DFT results

Compound  Space group  Functional  Result
RuPt  P4/mmm, tetragonal  LDA  V/N 13.8 Å^3/atom
FeSi  Pm-3m  LDA  ΔE (vs. P213 phase) 8.53 meV/atom
Mn6ZnGeN2  P4/mmm, tetragonal  HSE06  largest local spin magnetic moment μ_spin 3.593 μB
Ta2HfSiC4  P3m1, trigonal  TM  formation energy per atom -0.04 eV per atom